Task: estimate the r2SCAN meta-GGA result for a neutral tin-on-nickel antisite defect (next to 4 Cu, 4 Ni and 4 Sn) in Cu3Ni3Sn2 in Pmmm (32-atom cell, from the pure elements).
Answer: E_f 1.53 eV

Task: estimate the RS-DDH result for Ge substituting for O (site 2 of 3) in Al4CO4 in Cmc21 (1 in 16) (remark: doubtful).
Answer: calculated max. energy gap near E_F 1.498 eV

Q: What does HSE06+D3(BJ) give for a two-dimensional (2D) nanosheet of ordered In0.875Ga0.125Se in Cm (1 layer)?
A: The calculated minimum direct band gap is 2.463 eV and the m_h* (harmonic average over directions) is 3.955 m_0.

Q: What does SCAN+rVV10 give for the neutral cesium self-interstitial in ordered CsMg0.5Cd0.5P in P-4m2 (24-atom cell)?
A: The calculated max. energy gap near E_F is 1.377 eV and the calculated energy gap between occupied and unoccupied states is 0.000 eV.

Q: What does HSE06 hybrid DFT give for Cu substituting for Ga (4-fold site) in Ca2ZnGa3Al4 in P-4m2 (1 in 12)?
A: The substitutional energy is -0.08 eV.

Q: What does HSEsol give for Ca3H2Pb in Cmcm?
A: The calculated bandgap energy is 0.48 eV.

Task: estimate the HSEsol result for a neutral Zr vacancy (13-fold site) in Sc3ZrO in Cm (30-atom cell).
Answer: electronic DOS in a window of about ±0.4 eV centered on the Fermi energy 0.735 states/eV per atom

Task: estimate the r2SCAN meta-GGA result for an antimony-for-silicon substitution (site 1 of 2) in C5NbSi2Ti2 in P3m1 (1 in 8).
Answer: substitutional energy 2.79 eV

Task: estimate the r2SCAN+rVV10 result for the (10-10) surface of NaTl2CrCl6 in P-3m1 (17.9 Å film).
Answer: net magnetization 0.30 μ_B/atom

Task: estimate the r2SCAN meta-GGA result for the (10-10) surface of RhCo3Pt2 in P-3m1 (9.2 Å film).
Answer: electronic DOS in a window of about ±0.2 eV centered on the Fermi energy 0.942 states/eV per atom, spin polarization near E_F -56.38 % and highest spin magnetic moment among all atomic sites 2.185 μB

Q: What does DFT-LDA give for the (110) surface of Ag3CuAl2 in P4mm (8.6 Å film)?
A: The electronic DOS in a window of about ±0.2 eV centered on the Fermi energy is 0.310 states/eV per atom.

Task: estimate the r2SCAN meta-GGA result for a nickel-for-iridium substitution in CaIrLaSr2 in P4/mmm (1 in 6).
Answer: unit cell dimension a 6.071 Å, unit-cell parameter c 5.492 Å, average distance from the impurity site to the 6 nearest atoms 2.957 Å and ΔV_atom/V_atom -0.057 %

Q: What does BEEF-vdW give for a neutral Zn-on-Ag antisite in Zr4AgZn in P4/mmm (24-atom cell, from the pure elements) (remark: doubtful: it includes the strain energy of another functional's geometry)?
A: The E_f is -0.14 eV.

Task: estimate the PET-OMAD-S+D3(BJ) (machine-learned potential) result for an antimony-for-zirconium substitution in O9Pb3TiZr2 in Amm2 (1 in 4).
Answer: substitutional energy 6.29 eV

Q: What does DFT (PBEsol) give for a chromium-for-vanadium substitution in Cl6Cs2KV in Fm-3m (1 in 4)?
A: The spin polarization near E_F is 100 %, the total magnetization of the cell is 9 μB and the highest spin magnetic moment among all atomic sites is 2.812 μB.

Q: What does rMS-RPBEl give for the (10-11) surface plane of AlB2-type magnesium diboride (6.3 Å film)?
A: The work function Φ is 3.51 eV.

Task: estimate the r2SCAN+D3(BJ)-ATM result for the (110) surface plane of AlNbTiW in P4mm (6.9 Å film).
Answer: work function Φ 4.68 eV

Q: What does r2SCAN+SOC give for Al4HfTi2 in I4/mmm?
A: The electronic DOS in a window of about ±0.2 eV centered on the Fermi energy is 0.670 states/eV per atom.

Q: What does vdW-DF-cx give for a platinum-for-lithium substitution in trirutile-type lithium hexafluorogermanate (1 in 8)?
A: The total magnetization of the cell is 1 μB and the highest spin magnetic moment among all atomic sites is 0.803 μB.

Q: What does DFT (PBEsol) give for the (11-20) surface plane of AgAu2GaSc4 in R-3m (4.7 Å film)?
A: The surface energy σ is 1.27 J m-2.

Task: estimate the PET-OMat-S (machine-learned potential) result for ScAgHfS4 in Imma.
Answer: elastic Debye temperature θ_D 265.5 K

Task: estimate the BLYP result for the (111) surface of Cs2MnBr6 in Fm-3m (12.2 Å film).
Answer: electron affinity (EA) 4.61 eV

Q: What does r2SCAN meta-GGA give for a neutral Si vacancy (next to 3 Hf and 3 Mo) in Hf3MoC2Si2 in P3m1 (32-atom cell, from the pure elements)?
A: The E_f is 2.18 eV.

Q: What does HSE06 hybrid DFT give for the (010) surface plane of GeSc6Te5 in C2/m (12.2 Å film) (remark: doubtful: it includes the strain energy of another functional's geometry)?
A: The surface energy σ is 0.60 J m-2.

Task: estimate the r2SCAN meta-GGA result for the (010) surface plane of CLaSc in Pmmn (13.7 Å film).
Answer: surface energy σ 0.91 J m-2

Q: What does r2SCAN meta-GGA give for a bismuth-for-antimony substitution in BaLaSb in I4/mmm (1 in 10)?
A: The electronic DOS in a window of about ±0.4 eV centered on the Fermi energy is 1.056 states/eV per atom.

Task: estimate the PET-OMat-S (machine-learned potential) result for CuMn2Pb3Sc3 in Amm2.
Answer: elastic Debye temperature θ_D 223.6 K

Q: What does DFT-LDA give for IrSrTi in P4/nmm?
A: The electronic DOS in a window of about ±0.2 eV centered on the Fermi energy is 1.095 states/eV per atom.

Q: What does HISS give for the (100) surface plane of Ag2Au5 in C2/c (12.8 Å film) (remark: doubtful: it includes the strain energy of another functional's geometry)?
A: The surface energy σ is 1.08 J m-2.

Q: What does DFT-LDA give for an antimony-for-indium substitution (site 1 of 2) in ordered In0.6Ga0.4Te in C2/m (16.7% Sb)?
A: The electronic DOS in a window of about ±0.4 eV centered on the Fermi energy is 0.429 states/eV per atom.

Task: estimate the PBEsol+D3 result for ordered In0.5Al0.5Cl3 in C2.
Answer: m_h* (harmonic average over directions) 2.259 m_0

Q: What does DFT-LDA give for a neutral chlorine monovacancy (site 5 of 5) in AtCl5La2 in Pm (32-atom cell, from the pure elements) (remark: doubtful: it includes the strain energy of another functional's geometry)?
A: The E_f is 4.34 eV.